Crystal  Space group  Theory  Result
Al3CrHf2  P63/mmc  r2SCAN meta-GGA  closest Al–Al contact distance 2.60 Å; nearest-neighbour bond length d(Cr–Al) 2.63 Å; nearest-neighbour bond length d(Hf–Al) 3.00 Å
IrNi4Ta  F-43m  r2SCAN meta-GGA  closest Ni–Ni contact distance 2.31 Å; nearest-neighbour bond length d(Ni–Ir) 2.73 Å; nearest-neighbour bond length d(Ta–Ni) 2.74 Å
Al3Ba2Si  Pmm2  r2SCAN meta-GGA  nearest-neighbour bond length d(Al–Si) 2.51 Å; closest Al–Al contact distance 2.58 Å; nearest-neighbour bond length d(Ba–Al) 3.60 Å; nearest-neighbour bond length d(Ba–Si) 3.64 Å
Pt9Nb2Sc  P4/mmm  r2SCAN meta-GGA  nearest-neighbour bond length d(Nb–Pt) 2.75 Å; closest Pt–Pt contact distance 2.79 Å; nearest-neighbour bond length d(Sc–Pt) 2.80 Å
MgLa4Ge2  Cc  r2SCAN meta-GGA  nearest-neighbour bond length d(Mg–Ge) 2.89 Å; nearest-neighbour bond length d(La–Ge) 3.06 Å
C30H40CoN6  P-1  r2SCAN+rVV10  nearest-neighbour bond length d(N–H) 1.02 Å; nearest-neighbour bond length d(H–C) 1.08 Å; nearest-neighbour bond length d(N–C) 1.16 Å; closest C–C contact distance 1.39 Å; nearest-neighbour bond length d(N–Co) 1.84 Å
Hg2AgTlS4  I-42m  r2SCAN+rVV10  nearest-neighbour bond length d(Ag–S) 2.52 Å; nearest-neighbour bond length d(Tl–S) 2.55 Å; nearest-neighbour bond length d(Hg–S) 2.56 Å
MnNb4Te8  P63/mmc  r2SCAN+rVV10  nearest-neighbour bond length d(Nb–Te) 2.77 Å; nearest-neighbour bond length d(Mn–Te) 2.79 Å